Calculated properties

Crystal  System  Functional  Remark  Result
otherwise clean GaAs(001) with the c(4×4)α reconstruction  reaction CH3* + H* → CH4(g) (recombinative desorption) at the two atoms of one dimer (Ga-CH3 and As-H), central dimer of the block, 1.28 nm² surface cell  transition-state theory on HSE06-D3(BJ)//r2SCAN+rVV10  r2SCAN+rVV10 missed its lab check on barriers; the surface rearranged as it relaxed  log10 of the rate constant in s⁻¹ at 400 °C 1.6; log10 of the rate constant in s⁻¹ at 550 °C 3.7; log10 of the rate constant in s⁻¹ at 700 °C 5.2
O replacing a dangling-bond N atom whose back-bonds go to two Si and one Ga, near an interface of Si3N4 on polar Al0.25Ga0.75N  1.4 Å into a-Si3N4 from interface 1, where Si3N4 meets the metal-polar (0001) face of Al0.25Ga0.75N  HISS  one site in one model; the defect moves or rebonds away from this site; not checked against measurements  passivation energy relative to molecular O2 and N2, E_F at Al0.25Ga0.75N mid-gap, negative when exothermic -3.28 eV